Simulation summary

- surface dissociation step O2(ad) → 2 O(ad) on rhodium(111) with a pre-existing chlorine coverage of 4.0 atoms per nm², 1.01 nm² cell: rev-vdW-DF2 stretched O–O distance of the dissociating bond in the transition state 1.68 Å, magnitude of the imaginary vibrational wavenumber at the saddle point, slab kept rigid 398 1/cm, net atomic Bader charges summed over the adsorbate in the transition state -0.89 e, ΔE_ZPE‡ for the forward reaction -0.04 eV